Computed values

## Gd3FeAlS7 (P63)
DFT (r2SCAN) results
remark: without LO-TO splitting
highest optical phonon frequency at Γ: 481 1/cm

## Te<sub>2</sub>SO<sub>7</sub> (Pmn2<sub>1</sub>)
r2SCAN+rVV10 results
Δa/a (%) per 1% ΔV/V: 0.08
per cent change in b-axis length for a unit-cell volume change of 1 per cent: 0.12
% change in c per 1% change in cell volume: 0.80